DFT results

oxygen-vacancy–nitrogen complex near the interface of an amorphous HfO₂ film on amorphous InGa₃Zn₂O₈ (a-InGa₃Zn₂O₈ side of interface 1, d = 1.4 Å) was studied in r²SCAN (remark: one site in one model; a metastable level in HSE06; the glass itself may hold the carrier; the same calculation in HSE06 missed its lab check), where its Et − Ev (0/-1), a-InGa₃Zn₂O₈ equals 1.18 eV.
oxygen-vacancy–sulfur complex near the interface of an amorphous Al₂O₃ film on amorphous InGa₃Zn₂O₈ (a-InGa₃Zn₂O₈ side of interface 1, d = 0.3 Å) was studied in HISS (remark: one site in one model; the passivant doesn't stay bonded at the defect; includes a wider rearrangement of the stack; an unsure charge correction; its depth differs with its charge; the same calculation in HSE06 missed its lab check), where its Et − Ev (+6/0), a-InGa₃Zn₂O₈ equals 2.58 eV.